Simulation summary

C–O bond scission in CO* to give C* + O* on the Mo(321) surface precovered with 9.0 CO/nm², 1.11 nm² cell
functional: RPBE//rev-vdW-DF2
remark: the layer has a lower arrangement that the search missed; the surface itself rearranges; counts from the reactant's rearranged layer; the search may have missed a lower arrangement of the layer; no saddle was found on the path
energy of the proposed path's top less that on the clean surface, both relative to the gas: 0.28 eV